At the r2SCAN level, Ba₂Bi₂O₅ (P2₁/c) shows a shear modulus of 25 GPa and an elastic modulus of 64 GPa.